DFT results

- bare molybdenum(110), reaction 2 SiC4H11O3* → Si2C4H13O6* + C4H9* at a full inhibitor layer of butyltrihydroxysilane (bound by Si(nBu)(OH)3 → SiC4H11O3* + ½ H2; 5.2 per nm²), 1.54 nm² cell: transition-state theory on r2SCAN+rVV10 (remark: this method missed its lab check on layers' densities and losses; from a constrained structure, not a true saddle; with estimated vibrations) forward Arrhenius activation energy at 250 °C 2.63 eV, forward Arrhenius parameter lg(A/s⁻¹) at 250 °C 13.5, common logarithm of the forward-reaction rate coefficient in s⁻¹ at 250 °C -11.9, log10 of the forward turnover frequency in s⁻¹ at 250 °C, neglecting the reverse reaction -11.9